compound & system & method & mean bond length from In to the ligand's sulfuryl O [Å] & average indium–water bond length [Å] & number of H-bonds donated by the solute to the outer waters & no. of H-bonds accepted from outer H₂O \\
\hline
aqueous [In(SO4)2(H2O)4]⁻ & octahedral, singlet, ligand bound by 2 sulfuryl O; ligand, in any protonation state: sulfate & B3LYP-D4/C-PCM with 12 explicit outer waters & 2.163 & 2.207 & 4 & 9 \\